Computed values

Crystal, Case, Theory, Remark, Solution energy (taking up HF and NH3 and giving off H2O) [eV per N], Change on doping in the vacuum-level step (face near the dopants minus far face) [eV]
a free-standing (-111) film of 6 cation layers cut from monoclinic (P21/c) Hf0.5Zr0.5O2, "Hf and Zr in alternate planes, bare, doped with 1 N for O and 1 F for O per 44 Å² cell, dopants in the second cation layer", r2SCAN on r2SCAN+rVV10 geometries, not checked against measurements, 1.540, 0.09